Simulation summary

## ZrTi2Nb6 (space group Fmmm, #69)
AM05 results
remark: doubtful: it includes the strain energy of another functional's geometry
energy of mixing from TiNb2 and ZrNb2 in the I4/mmm structure: 13.53 meV/atom

## Zr2TiNb6 (space group Fmmm, #69)
AM05 results
remark: doubtful: it includes the strain energy of another functional's geometry
energy of mixing from TiNb2 and ZrNb2 in the I4/mmm structure: 12.56 meV/atom